Simulation summary

Ba2SiN2 (No. 64), n-type conduction by r2SCAN + SOC (remark: The undoped crystal's own electrons and holes change the coefficient by 10 μV/K or more up to 10²⁰ per cm³ at 300 K, up to 10²⁰ at 600 K and up to 10²¹ at 900 K, and the second set's often at heavier doping and lower temperature too. Those values hang on the overlap, and on giving electrons and holes the same relaxation time. r2SCAN can close a real gap) => 900 K Seebeck coefficient when doped to 1e+18 carriers per cubic centimeter -9 μV K⁻¹, 900 K Seebeck coefficient when doped to 1e+19 carriers per cubic centimeter -11 μV K⁻¹, 900 K Seebeck coefficient when doped to 1e+20 carriers per cubic centimeter -24 μV K⁻¹, 900 K Seebeck coefficient when doped to 1e+21 carriers per cubic centimeter -60 μV K⁻¹
La2Si2O7 (lanthanum pyrosilicate) (No. 14), hole carriers by HSE06 + SOC => 900 K Seebeck coefficient when doped to 1e+18 carriers per cubic centimeter 837 μV K⁻¹, 900 K Seebeck coefficient when doped to 1e+19 carriers per cubic centimeter 639 μV K⁻¹, 900 K Seebeck coefficient when doped to 1e+20 carriers per cubic centimeter 442 μV K⁻¹, 900 K Seebeck coefficient when doped to 1e+21 carriers per cubic centimeter 251 μV K⁻¹
ordered ZnSe0.5S0.5 (No. 115), hole carriers by HSE06 + SOC => 900 K Seebeck coefficient when doped to 1e+18 carriers per cubic centimeter 691 μV K⁻¹, 900 K Seebeck coefficient when doped to 1e+19 carriers per cubic centimeter 494 μV K⁻¹, 900 K Seebeck coefficient when doped to 1e+20 carriers per cubic centimeter 302 μV K⁻¹, 900 K Seebeck coefficient when doped to 1e+21 carriers per cubic centimeter 145 μV K⁻¹
double perovskite Ba2YSbO6, n-type conduction by r2SCAN + SOC => 900 K Seebeck coefficient when doped to 1e+18 carriers per cubic centimeter -624 μV K⁻¹, 900 K Seebeck coefficient when doped to 1e+19 carriers per cubic centimeter -428 μV K⁻¹, 900 K Seebeck coefficient when doped to 1e+20 carriers per cubic centimeter -250 μV K⁻¹, 900 K Seebeck coefficient when doped to 1e+21 carriers per cubic centimeter -112 μV K⁻¹
SmIrSi3 (No. 107), n-type conduction by r2SCAN + SOC (remark: The undoped crystal's own electrons and holes change the coefficient by 10 μV/K or more up to 10²¹ per cm³ at 300 K, up to 10²¹ at 600 K and up to 10²¹ at 900 K, and the second set's often at heavier doping and lower temperature too. Those values, of which some even have their sign reversed, hang on the overlap, and on giving electrons and holes the same relaxation time. In the DFT code and without spin-orbit coupling, HSE06 gives these bands no gap) => 900 K Seebeck coefficient when doped to 1e+18 carriers per cubic centimeter 5 μV K⁻¹, 900 K Seebeck coefficient when doped to 1e+19 carriers per cubic centimeter 5 μV K⁻¹, 900 K Seebeck coefficient when doped to 1e+20 carriers per cubic centimeter 5 μV K⁻¹, 900 K Seebeck coefficient when doped to 1e+21 carriers per cubic centimeter 3 μV K⁻¹
Pb3SnTe4 (No. 221), hole carriers by HSE06 + SOC => 900 K Seebeck coefficient when doped to 1e+18 carriers per cubic centimeter -35 μV K⁻¹, 900 K Seebeck coefficient when doped to 1e+19 carriers per cubic centimeter -1 μV K⁻¹, 900 K Seebeck coefficient when doped to 1e+20 carriers per cubic centimeter 169 μV K⁻¹, 900 K Seebeck coefficient when doped to 1e+21 carriers per cubic centimeter 102 μV K⁻¹
BaCa6O(PO4)4 (R-3m), holes by r2SCAN + SOC (remark: The holes are so heavy that they may hop rather than move in bands, which the calculation assumes) => 900 K Seebeck coefficient when doped to 1e+18 carriers per cubic centimeter 817 μV K⁻¹, 900 K Seebeck coefficient when doped to 1e+19 carriers per cubic centimeter 619 μV K⁻¹, 900 K Seebeck coefficient when doped to 1e+20 carriers per cubic centimeter 420 μV K⁻¹, 900 K Seebeck coefficient when doped to 1e+21 carriers per cubic centimeter 215 μV K⁻¹
K2S5 (dipotassium pentasulfide) (No. 19), hole carriers by r2SCAN + SOC => 900 K Seebeck coefficient when doped to 1e+18 carriers per cubic centimeter 769 μV K⁻¹, 900 K Seebeck coefficient when doped to 1e+19 carriers per cubic centimeter 570 μV K⁻¹, 900 K Seebeck coefficient when doped to 1e+20 carriers per cubic centimeter 372 μV K⁻¹, 900 K Seebeck coefficient when doped to 1e+21 carriers per cubic centimeter 179 μV K⁻¹
LuAuSi (No. 187), hole carriers by r2SCAN + SOC (remark: The undoped crystal's own electrons and holes change the coefficient by 10 μV/K or more up to 10²⁰ per cm³ at 300 K, up to 10²⁰ at 600 K and up to 10²¹ at 900 K, and the second set's often at heavier doping and lower temperature too. Those values, of which some even have their sign reversed, hang on the overlap, and on giving electrons and holes the same relaxation time. r2SCAN can close a real gap. HSE06 gives these bands no gap) => 900 K Seebeck coefficient when doped to 1e+18 carriers per cubic centimeter -22 μV K⁻¹, 900 K Seebeck coefficient when doped to 1e+19 carriers per cubic centimeter -22 μV K⁻¹, 900 K Seebeck coefficient when doped to 1e+20 carriers per cubic centimeter -19 μV K⁻¹, 900 K Seebeck coefficient when doped to 1e+21 carriers per cubic centimeter 12 μV K⁻¹
Li6O(PO4)Cl (No. 216), hole carriers by r2SCAN + SOC (remark: The holes are so heavy that they may hop rather than move in bands, which the calculation assumes) => 900 K Seebeck coefficient when doped to 1e+18 carriers per cubic centimeter 981 μV K⁻¹, 900 K Seebeck coefficient when doped to 1e+19 carriers per cubic centimeter 783 μV K⁻¹, 900 K Seebeck coefficient when doped to 1e+20 carriers per cubic centimeter 584 μV K⁻¹, 900 K Seebeck coefficient when doped to 1e+21 carriers per cubic centimeter 386 μV K⁻¹
Zn2TiO4 (dizinc titanate) (No. 74), n-type conduction by HSE06 + SOC => 900 K Seebeck coefficient when doped to 1e+18 carriers per cubic centimeter -681 μV K⁻¹, 900 K Seebeck coefficient when doped to 1e+19 carriers per cubic centimeter -483 μV K⁻¹, 900 K Seebeck coefficient when doped to 1e+20 carriers per cubic centimeter -291 μV K⁻¹, 900 K Seebeck coefficient when doped to 1e+21 carriers per cubic centimeter -130 μV K⁻¹
Y3Ag3TiS8 (No. 166), hole carriers by r2SCAN + SOC (remark: The undoped crystal's own electrons and holes change the coefficient by 10 μV/K or more up to 10¹⁹ per cm³ at 900 K, and the second set's often at heavier doping and lower temperature too. Those values hang on the gap, and on giving electrons and holes the same relaxation time. r2SCAN usually makes a gap too narrow. HSE06 gives these bands a gap of 1.70 eV) => 900 K Seebeck coefficient when doped to 1e+18 carriers per cubic centimeter 466 μV K⁻¹, 900 K Seebeck coefficient when doped to 1e+19 carriers per cubic centimeter 504 μV K⁻¹, 900 K Seebeck coefficient when doped to 1e+20 carriers per cubic centimeter 335 μV K⁻¹, 900 K Seebeck coefficient when doped to 1e+21 carriers per cubic centimeter 150 μV K⁻¹
BeGeAsP (No. 9), n-type conduction by r2SCAN + SOC (remark: The undoped crystal's own electrons and holes change the coefficient by 10 μV/K or more up to 10¹⁸ per cm³ at 900 K, and the second set's often at heavier doping and lower temperature too. Those values hang on the gap, and on giving electrons and holes the same relaxation time. r2SCAN usually makes a gap too narrow. HSE06 gives these bands a gap of 1.33 eV) => 900 K Seebeck coefficient when doped to 1e+18 carriers per cubic centimeter -542 μV K⁻¹, 900 K Seebeck coefficient when doped to 1e+19 carriers per cubic centimeter -406 μV K⁻¹, 900 K Seebeck coefficient when doped to 1e+20 carriers per cubic centimeter -224 μV K⁻¹, 900 K Seebeck coefficient when doped to 1e+21 carriers per cubic centimeter -109 μV K⁻¹
SrCd2Sb2 (P-3m1), electrons by r2SCAN + SOC (remark: The undoped crystal's own electrons and holes change the coefficient by 10 μV/K or more up to 10¹⁹ per cm³ at 600 K and up to 10¹⁹ at 900 K, and the second set's often at heavier doping and lower temperature too. Those values hang on the gap, and on giving electrons and holes the same relaxation time. r2SCAN usually makes a gap too narrow. HSE06 gives these bands a gap of 0.40 eV) => 900 K Seebeck coefficient when doped to 1e+18 carriers per cubic centimeter -106 μV K⁻¹, 900 K Seebeck coefficient when doped to 1e+19 carriers per cubic centimeter -171 μV K⁻¹, 900 K Seebeck coefficient when doped to 1e+20 carriers per cubic centimeter -125 μV K⁻¹
AgCd2GaTe4 (No. 121), n-type conduction by r2SCAN + SOC => 900 K Seebeck coefficient when doped to 1e+18 carriers per cubic centimeter -340 μV K⁻¹, 900 K Seebeck coefficient when doped to 1e+19 carriers per cubic centimeter -171 μV K⁻¹, 900 K Seebeck coefficient when doped to 1e+20 carriers per cubic centimeter -96 μV K⁻¹
Zn2(AsO4)(OH) (No. 2), hole carriers by HSE06 + SOC => 900 K Seebeck coefficient when doped to 1e+18 carriers per cubic centimeter 819 μV K⁻¹, 900 K Seebeck coefficient when doped to 1e+19 carriers per cubic centimeter 620 μV K⁻¹, 900 K Seebeck coefficient when doped to 1e+20 carriers per cubic centimeter 422 μV K⁻¹, 900 K Seebeck coefficient when doped to 1e+21 carriers per cubic centimeter 224 μV K⁻¹
Mg2Ga2Se5 (No. 164), hole carriers by r2SCAN + SOC (remark: The undoped crystal's own electrons and holes change the coefficient by 10 μV/K or more up to 10¹⁸ per cm³ at 900 K, and the second set's often at heavier doping and lower temperature too. Those values hang on the gap, and on giving electrons and holes the same relaxation time. r2SCAN usually makes a gap too narrow. HSE06 gives these bands a gap of 1.24 eV) => 900 K Seebeck coefficient when doped to 1e+18 carriers per cubic centimeter 307 μV K⁻¹, 900 K Seebeck coefficient when doped to 1e+19 carriers per cubic centimeter 476 μV K⁻¹, 900 K Seebeck coefficient when doped to 1e+20 carriers per cubic centimeter 294 μV K⁻¹, 900 K Seebeck coefficient when doped to 1e+21 carriers per cubic centimeter 146 μV K⁻¹
Cs2PSe5 (No. 2), n-type conduction by HSE06 + SOC => 900 K Seebeck coefficient when doped to 1e+18 carriers per cubic centimeter -672 μV K⁻¹, 900 K Seebeck coefficient when doped to 1e+19 carriers per cubic centimeter -474 μV K⁻¹, 900 K Seebeck coefficient when doped to 1e+20 carriers per cubic centimeter -276 μV K⁻¹, 900 K Seebeck coefficient when doped to 1e+21 carriers per cubic centimeter -76 μV K⁻¹
IrAsSe (No. 29), hole carriers by r2SCAN + SOC => 900 K Seebeck coefficient when doped to 1e+18 carriers per cubic centimeter 779 μV K⁻¹, 900 K Seebeck coefficient when doped to 1e+19 carriers per cubic centimeter 585 μV K⁻¹, 900 K Seebeck coefficient when doped to 1e+20 carriers per cubic centimeter 388 μV K⁻¹, 900 K Seebeck coefficient when doped to 1e+21 carriers per cubic centimeter 200 μV K⁻¹
Sr5CaSe6 (No. 12), n-type conduction by r2SCAN + SOC => 900 K Seebeck coefficient when doped to 1e+18 carriers per cubic centimeter -632 μV K⁻¹, 900 K Seebeck coefficient when doped to 1e+19 carriers per cubic centimeter -435 μV K⁻¹, 900 K Seebeck coefficient when doped to 1e+20 carriers per cubic centimeter -241 μV K⁻¹, 900 K Seebeck coefficient when doped to 1e+21 carriers per cubic centimeter -82 μV K⁻¹
WO3 (Pnma), electrons by r2SCAN + SOC (remark: The undoped crystal's own electrons and holes change the coefficient by 10 μV/K or more up to 10¹⁸ per cm³ at 900 K, and the second set's often at heavier doping and lower temperature too. Those values hang on the gap, and on giving electrons and holes the same relaxation time. r2SCAN usually makes a gap too narrow. HSE06 gives these bands a gap of 1.95 eV) => 900 K Seebeck coefficient when doped to 1e+18 carriers per cubic centimeter -673 μV K⁻¹, 900 K Seebeck coefficient when doped to 1e+19 carriers per cubic centimeter -498 μV K⁻¹, 900 K Seebeck coefficient when doped to 1e+20 carriers per cubic centimeter -305 μV K⁻¹, 900 K Seebeck coefficient when doped to 1e+21 carriers per cubic centimeter -119 μV K⁻¹
MgAsS3 (No. 12), hole carriers by r2SCAN + SOC => 900 K Seebeck coefficient when doped to 1e+18 carriers per cubic centimeter 822 μV K⁻¹, 900 K Seebeck coefficient when doped to 1e+19 carriers per cubic centimeter 624 μV K⁻¹, 900 K Seebeck coefficient when doped to 1e+20 carriers per cubic centimeter 425 μV K⁻¹, 900 K Seebeck coefficient when doped to 1e+21 carriers per cubic centimeter 228 μV K⁻¹
anti-K2NiF4-type K4OBr2, hole carriers by HSE06 + SOC => 900 K Seebeck coefficient when doped to 1e+18 carriers per cubic centimeter 801 μV K⁻¹, 900 K Seebeck coefficient when doped to 1e+19 carriers per cubic centimeter 602 μV K⁻¹, 900 K Seebeck coefficient when doped to 1e+20 carriers per cubic centimeter 404 μV K⁻¹, 900 K Seebeck coefficient when doped to 1e+21 carriers per cubic centimeter 203 μV K⁻¹
BaNb2V2O11 (No. 166), hole carriers by HSE06 + SOC => 900 K Seebeck coefficient when doped to 1e+18 carriers per cubic centimeter 794 μV K⁻¹, 900 K Seebeck coefficient when doped to 1e+19 carriers per cubic centimeter 596 μV K⁻¹, 900 K Seebeck coefficient when doped to 1e+20 carriers per cubic centimeter 399 μV K⁻¹, 900 K Seebeck coefficient when doped to 1e+21 carriers per cubic centimeter 215 μV K⁻¹